Q: What does LDA give for a periodic (001) heterostructure of rutile-structured TiO2 and GeO2 (1 and 3 cation planes in turn, stress-free, space group Cmmm, the ideal rutile cell's axes a ≤ b, single domain at 0 K and fixed strain) (remark: the same calculation in r2SCAN+rVV10 missed its lab check; undoped rutile TiO2 comes out much too soft)?
A: The dielectric constant perpendicular to the layers from a finite difference between ±1 MV/cm is 18.4, the P(1 MV/cm) − P(0) normal to the layers is 1.54 μC/cm2 and the stored energy density at an out-of-plane field of 1 MV/cm is 0.77 J/cm³.

Q: What does r2SCAN+rVV10 with PBEsol's Born charges and ε∞ give for Ruddlesden-Popper-type Sr2TiO4 with barium substituting for 4 of the strontium atoms in 4 formula units (lowest arrangement found, stress-free, space group P4/nmm, the ideal Ruddlesden-Popper cell's axes a ≤ b, single domain at 0 K and fixed strain) (remark: this method missed its lab check)?
A: The ΔD/(ε_0 ΔE) along b between E = ±1 MV/cm is 110, the induced polarization ΔP along b at E = 1 MV/cm is 9.67 μC/cm2 and the W_st (1 MV/cm, E ∥ b) is 4.02 J/cm³.

Task: estimate the LDA result for anatase TiO2:Ba,H (1 Ba replacing Ti, 2 interstitial H, 8-formula-unit cell) (space group P1, lowest-energy configuration sampled, fully relaxed at zero pressure, a ≤ b in the parent anatase frame, single domain, strain held fixed, 0 K) (remark: the same calculation in r2SCAN+rVV10 missed its lab check).
Answer: a-axis relative permittivity between −1 and +1 MV/cm 38.5, induced dipole moment per unit volume along a at 1 MV/cm (stiffer bias polarity) 3.27 μC/cm2, dielectric energy density under 1 MV/cm applied in the less polarizable sense along a 1.62 J/cm³, ΔP_a at E = 1 MV/cm (softer polarity) 3.37 μC/cm2 and dielectric energy density under 1 MV/cm applied in the more polarizable sense along a 1.69 J/cm³

Q: What does LDA give for rs-MgO (16-f.u. supercell, 1 Mg replaced with Be) ((001) film clamped to the lattice of TiN, space group Cm, pseudocubic axes a ≤ b, single domain at 0 K and fixed strain) (remark: not checked against measurements; r2SCAN+rVV10 misses the rise in permittivity seen in real (Be,Mg)O films)?
A: The cross-plane relative permittivity ε_r from the D–E chord between ±1 MV/cm is 9.51, the through-thickness polarization induced by a 1 MV/cm field (polarity with the weaker response) is 0.75 μC/cm2 and the out-of-plane W_st at 1 MV/cm (stiffer field polarity) is 0.37 J/cm³.